cyclo[CCHCHCHCHCH]* ⟶ cyclo[CCCHCHCHCH]* + H* on Mo5Si3(110) with Si termination; RPBE//rev-vdW-DF2; forward activation barrier from the adsorbed reactant 1.06 eV
reaction Al(CH3)3* → Al(CH3)2* + CH3* on Al-terminated γ-TiAl(110) precovered with 8.8 CH3 per nm², cell cross-section 1.37 nm^2; rev-vdW-DF2 (remark: this method missed its lab check on clean surfaces' barriers; the surface itself rearranges; an adsorbed state may be short-lived; it may split as it lands; the layer has a lower arrangement that the search missed; the saddle has no imaginary mode on a rigid slab; the layer rearranges into a higher form than its reference, and a lower one may exist; the search may have missed a lower arrangement of the layer; may include a further rebuilding of the surface; the layer is metastable); forward activation barrier from the adsorbed reactant 1.92 eV
reaction Ru(Me-amd)2(CO)2* → Ru(CH3NC(CH3)NCH2)(Me-amd)(CO)2* + H* on Ru(0001) precovered with 15.7 Zn per nm², 1.59 nm² cell, Me-amd: N,N'-dimethylacetamidinate; r2SCAN+rVV10//rev-vdW-DF2 (remark: the same calculation in rev-vdW-DF2 missed its lab check on clean surfaces' barriers); forward activation barrier from the adsorbed reactant 1.28 eV; transition-state energy relative to the gas-phase reactant 0.51 eV
cleavage of SiCl4* into SiCl3* + Cl* on a TaSi2(10-12) slab terminated by Si and pre-covered by 3.9 N(CH3)2 per nm², cell cross-section 1.53 nm^2; optB88-vdW//rev-vdW-DF2 (remark: the same calculation in rev-vdW-DF2 missed its lab check on clean surfaces' barriers; the barrier may be too low, as DFT didn't follow the whole path); forward activation barrier from the adsorbed reactant 1.16 eV; transition-state energy relative to the gas-phase reactant 0.62 eV
dissociation of adsorbed CH2CNH into adsorbed CHCNH and H on Pt(111); RPBE//rev-vdW-DF2; forward activation barrier from the adsorbed reactant 0.64 eV; transition-state energy relative to the gas-phase reactant -0.27 eV
reaction Cu(CF2C(O)CHC(CF3)O)(hfac)* → Cu(hfac)* + CF2C(O)CHC(CF3)O* on Al/Cu-terminated η2-CuAl(001) (axes b < c < a), hfac: hexafluoroacetylacetonate; RPBE//rev-vdW-DF2 (remark: the barrier may be too low, as DFT didn't follow the whole path); forward activation barrier from the adsorbed reactant 0.10 eV
the reaction Si3H8* → SiH3SiH2SiH2* + H* on Si-terminated CoSi2(111) precovered with 3.6 CO per nm², 1.12 nm² cell; rev-vdW-DF2 (remark: this method missed its lab check on clean surfaces' barriers); forward activation barrier from the adsorbed reactant 0.60 eV; Ea,rev (from separately adsorbed products) 1.21 eV; transition-state energy relative to the gas-phase reactant 0.10 eV
reaction Ni(iPr-amd)2* → Ni(iPr-amd)* + iPr-amd* on Al/Ni-terminated NiAl(110) precovered with 8.5 H per nm², 1.64 nm² cell, iPr-amd: N,N'-diisopropylacetamidinate; r2SCAN+rVV10//rev-vdW-DF2 (remark: the same calculation in rev-vdW-DF2 missed its lab check on clean surfaces' barriers; the barrier may be far too high, as the path may not begin at the reactant's lowest pose; the surface itself rearranges; DFT didn't follow the whole path); forward activation barrier from the adsorbed reactant 0.45 eV